{"formula": "SSb2Te2", "sg": "Pnma", "xc": "r2SCAN+rVV10", "ΔE_f [eV/atom]": -0.1}
{"formula": "Al15Ga32LuO72", "sg": "P3", "xc": "r²SCAN", "ΔE_f [eV/atom]": -2.5}
{"formula": "Te2TlZr", "sg": "P-3m1", "xc": "r²SCAN", "ΔE_f [eV/atom]": -0.8}
{"formula": "KTe10Zr5", "sg": "P-1", "xc": "LDA", "ΔE_f [eV/atom]": -0.9}
{"formula": "Sr8CaAg6", "sg": "R-3", "xc": "r²SCAN", "ΔE_f [eV/atom]": -0.2}
{"formula": "half-Heusler TiPtSn", "sg": "F-43m", "xc": "r²SCAN", "ΔE_f [eV/atom]": -0.9}
{"formula": "AgHg2InSe4", "sg": "I-42m", "xc": "r2SCAN+rVV10", "ΔE_f [eV/atom]": -0.4}
{"formula": "chalcopyrite Sb2SiZn", "xc": "r2SCAN+rVV10", "ΔE_f [eV/atom]": 0.0}
{"formula": "CaCuGe", "sg": "P-6m2", "xc": "r²SCAN", "ΔE_f [eV/atom]": -0.5}
{"formula": "epsilon-Cu15Si4", "xc": "r²SCAN", "ΔE_f [eV/atom]": -0.1}
{"formula": "ScTe2Tl", "sg": "R-3m", "xc": "r²SCAN", "ΔE_f [eV/atom]": -1.1}
{"formula": "Cr2O3", "sg": "R-3c", "xc": "r²SCAN", "ΔE_f [eV/atom]": -2.4, "lab value": "formation enthalpy -1139.7 kJ/mol (298 K)"}
{"formula": "GaTcTi", "sg": "P-3m1", "xc": "r²SCAN", "ΔE_f [eV/atom]": -0.4}
{"formula": "Ba2OTe", "sg": "P4/nmm", "xc": "r²SCAN", "ΔE_f [eV/atom]": -2.5}
{"formula": "PbSnS2", "sg": "Pmn21", "xc": "HSE06+D3", "ΔE_f [eV/atom]": -0.6}
{"formula": "FeB-type SiTh", "xc": "r²SCAN", "ΔE_f [eV/atom]": -0.7, "lab value": "formation enthalpy -126 kJ/mol (298 K)"}
{"formula": "CuN32Si15", "sg": "R-3", "xc": "r²SCAN", "ΔE_f [eV/atom]": -0.5}
{"formula": "rhombohedral ErFO", "xc": "r²SCAN", "ΔE_f [eV/atom]": -4.3}
{"formula": "Sm2Te3", "sg": "Pnma", "xc": "r²SCAN", "ΔE_f [eV/atom]": -1.7}
{"formula": "Cd2PmSn", "sg": "P4/mmm", "xc": "r2SCAN+rVV10", "ΔE_f [eV/atom]": -0.5}
{"formula": "CdIn2Te4", "sg": "R-3m", "xc": "r2SCAN+rVV10", "ΔE_f [eV/atom]": -0.4}
{"formula": "As2BaO8Sn", "sg": "C2/m", "xc": "r²SCAN", "ΔE_f [eV/atom]": -1.9}
{"formula": "CoNiSi4", "sg": "Fd-3m", "xc": "r²SCAN", "ΔE_f [eV/atom]": -0.4}
{"formula": "CaN6Ti4", "sg": "Cmcm", "xc": "r²SCAN", "ΔE_f [eV/atom]": -1.7}
{"formula": "AsLiNiO4", "sg": "Pnma", "xc": "r²SCAN", "ΔE_f [eV/atom]": -1.6}
{"formula": "AgGaTe2", "sg": "I-42d", "xc": "r2SCANh", "ΔE_f [eV/atom]": -0.4, "lab value": "formation enthalpy -140.2 kJ/mol"}
{"formula": "Mo11RuSi24", "sg": "P1", "xc": "r²SCAN", "ΔE_f [eV/atom]": -0.4}
{"formula": "CdNTi2", "sg": "P6_3/mmc", "case": "spin-unpolarized", "xc": "r²SCAN", "ΔE_f [eV/atom]": -1.1}
{"formula": "C2Ta2V", "sg": "R-3m", "xc": "PBEsol", "ΔE_f [eV/atom]": -0.6}
{"formula": "Ba2GaPt", "sg": "R3m", "xc": "optB86b-vdW", "ΔE_f [eV/atom]": -0.6}
{"formula": "Ag8As7BSe16", "sg": "P-1", "xc": "r2SCANh", "ΔE_f [eV/atom]": -0.1}
{"formula": "Hf2InN", "sg": "P6_3/mmc", "xc": "r²SCAN", "ΔE_f [eV/atom]": -1.2}